DFT results

Compound	Space group	Case	Method	Result
CuNaO2	Amm2	temperature: 300	Boltzmann equation in PET-MAD, on a structure that the potential relaxed and DFT didn't	fractional contribution of the wave-like channel to κph at T = 300 K from the BTE using a machine-learning potential (MLP) 2.04 %; fraction of the scattering of heat-carrying phonons arising from four-phonon (4ph) processes at 300 K in a Boltzmann transport calculation with a machine learning interatomic potential (MLIP) 12.5 %; phonon mean free path at which the normalized cumulative κL reaches 0.5 (BTE with an MLFF, T = 300 K) 13.4 nm; MLIP lattice thermal conductivity in the a direction at 300 K from the phonon BTE 5.99 W m⁻¹ K⁻¹; bb component of the lattice thermal conductivity tensor at 300 K (BTE with MLIP force constants) 29.54 W m⁻¹ K⁻¹; κL,c(300 K) from MLIP + phonon BTE 3.87 W m⁻¹ K⁻¹
NaS2Th	R-3m	(0001)-oriented surface	r2SCAN+rVV10	surface energy per unit area 0.65 J/m^2